Simulation summary

## Ni2Sc6Si in Immm, No. 71
r2SCAN meta-GGA results
absorption of a small sphere in water (400 to 700 nm): 17 μm²/μm³
absorption of a small sphere in water (700 to 1350 nm): 5.5 μm²/μm³

## AgMg11Ba in C2/m, No. 12
r2SCAN meta-GGA results
absorption of a small sphere in water (400 to 700 nm): 11 μm²/μm³
absorption of a small sphere in water (700 to 1350 nm): 2.7 μm²/μm³

## Fe5B2 in Cmmm, No. 65
r2SCAN meta-GGA results
absorption of a small sphere in water (400 to 700 nm): 14 μm²/μm³
absorption of a small sphere in water (700 to 1350 nm): 5.0 μm²/μm³

## Ni2Ti3Si3 in Cmcm, No. 63
r2SCAN meta-GGA results
absorption of a small sphere in water (400 to 700 nm): 14 μm²/μm³
absorption of a small sphere in water (700 to 1350 nm): 5.3 μm²/μm³

## NiScB4 in Pbam, No. 55
r2SCAN meta-GGA results
absorption of a small sphere in water (400 to 700 nm): 15 μm²/μm³
absorption of a small sphere in water (700 to 1350 nm): 8.0 μm²/μm³

## AlGa3Ag2 in C2/m, No. 12
r2SCAN meta-GGA results
absorption of a small sphere in water (400 to 700 nm): 7.7 μm²/μm³
absorption of a small sphere in water (700 to 1350 nm): 2.2 μm²/μm³

## GaPt6Y in P4/mmm, No. 123
r2SCAN meta-GGA results
absorption of a small sphere in water (400 to 700 nm): 10 μm²/μm³
absorption of a small sphere in water (700 to 1350 nm): 4.3 μm²/μm³

## Ga3Au2Y in C2/m, No. 12
r2SCAN meta-GGA results
absorption of a small sphere in water (400 to 700 nm): 13 μm²/μm³
absorption of a small sphere in water (700 to 1350 nm): 4.7 μm²/μm³

## AuCuRhY in Pmmm, No. 47
r2SCAN meta-GGA results
absorption of a small sphere in water (400 to 700 nm): 11 μm²/μm³
absorption of a small sphere in water (700 to 1350 nm): 2.9 μm²/μm³

## Ga2AgMg6 in C2/m, No. 12
r2SCAN meta-GGA results
absorption of a small sphere in water (400 to 700 nm): 6.6 μm²/μm³
absorption of a small sphere in water (700 to 1350 nm): 1.7 μm²/μm³

## TiGaCuSe3 in Cmcm, No. 63
r2SCAN meta-GGA results
absorption of a small sphere in water (400 to 700 nm): 14 μm²/μm³
absorption of a small sphere in water (700 to 1350 nm): 3.9 μm²/μm³

## Ga4Rh2NiLa in R-3m, No. 166
r2SCAN meta-GGA results
absorption of a small sphere in water (400 to 700 nm): 20 μm²/μm³
absorption of a small sphere in water (700 to 1350 nm): 6.2 μm²/μm³

## In3Ca4Ge4 in C2/m, No. 12
r2SCAN meta-GGA results
absorption of a small sphere in water (400 to 700 nm): 12 μm²/μm³
absorption of a small sphere in water (700 to 1350 nm): 4.8 μm²/μm³

## YbCsS2 in R-3m, No. 166
r²SCAN+rVV10 results
absorption of a small sphere in water (400 to 700 nm): 2.7 μm²/μm³
absorption of a small sphere in water (700 to 1350 nm): 3.3 μm²/μm³

## Sn2Co2La2C in C2/m, No. 12
r2SCAN meta-GGA results
absorption of a small sphere in water (400 to 700 nm): 15 μm²/μm³
absorption of a small sphere in water (700 to 1350 nm): 5.6 μm²/μm³

## BaCuIn4 in Pmma
r2SCAN meta-GGA results
absorption of a small sphere in water (400 to 700 nm): 11 μm²/μm³
absorption of a small sphere in water (700 to 1350 nm): 3.4 μm²/μm³